With rMS-RPBEl, we obtain for Bi substituting for Te in Ag2ZnGeTe4 (I-4) (1 in 16) (remark: doubtful: it includes the strain energy of another functional's geometry) a substitution energy of 1.18 eV.